First-principles data

DFT (r2SCAN) gives Zr5Hf2B4N4 [No. 160] a ΔEf of -1.47 eV atom⁻¹.
DFT (r2SCAN) predicts that GaI3 [Cmc21] has a ΔEf of -0.56 eV atom⁻¹. In experiments on GaI3 (orthorhombic), the formation enthalpy is -238.9 kJ/mol.
DFT (r2SCAN) gives Bi7La7NaIO32 [No. 3] a ΔEf of -1.96 eV atom⁻¹.
DFT (r2SCAN) gives MoTaSb [No. 129] a ΔEf of -0.02 eV atom⁻¹.
DFT (r2SCAN) predicts that Nb2HfO6 [No. 136] has a ΔEf of -3.05 eV atom⁻¹.
DFT (r2SCAN) predicts that La2ScZrN4 [Pmma] has a ΔEf of -1.74 eV atom⁻¹.
DFT (r2SCAN) gives Ba32Y15AgO48F16 [Cm] a ΔEf of -3.40 eV atom⁻¹.
DFT (r2SCAN) predicts that VGd4O4Se3 [No. 10] has a ΔEf of -2.94 eV atom⁻¹.
DFT (r2SCAN) gives BiGa4AgRh2Ni3 [No. 129] a ΔEf of -0.37 eV atom⁻¹.
hybrid DFT (HSE06) gives V6Mg4Ca5O24 [No. 98] a ΔEf of -2.85 eV atom⁻¹.
r2SCAN+rVV10 gives copper(I) hexafluoroarsenate [No. 148] a ΔEf of -2.04 eV atom⁻¹.
r2SCAN+rVV10 gives LiCaTeI [P-3m1] a ΔEf of -1.61 eV atom⁻¹.